One Cl2 molecule in glassy TiSi₂O₆ (at one cell's bottleneck, in a ring of 1 Ti, 5 Si and 6 O atoms, centred 1.86 Å from the nearest atom of the undisturbed glass, closest contact Cl to O 2.69 Å, at the transition state) was studied in r²SCAN+rVV10 (remark: a learned potential made the glass; for the intact gas, which may also react with the glass), where its QTAIM charge of the molecule equals 0.01 e, its molecular bond length equals 1.985 Å, its maximum displacement magnitude among the glass matrix atoms equals 1.03 Å and its energy cost of deforming the glass equals 1.18 eV.